First-principles data

According to HSE06, the (11-20) Ti2TaNbC3 surface (space group R3m) (4.6 Å slab) has a calculated band gap of 0.00 eV.
At the optPBE-vdW level, the (311) surface of Y3Al (space group Pm-3m) (8.5 Å film) shows a density of states within about 0.2 eV of the Fermi level of 1.463 states/eV per atom.
At the r²SCAN level, EuIrAl4Si2 (space group P4/mmm) shows a density of states within about 0.4 eV of the Fermi level of 0.446 states/eV per atom, a spin polarisation near the Fermi level of 49.22 % and a largest spin moment on one atom of 6.825 μB.
At the SevenNet-0 (machine-learned potential) level, the (1 0 0) Cs2RbI3 surface (space group Immm) (8.0 Å slab) shows a surface energy of 0.12 J/m².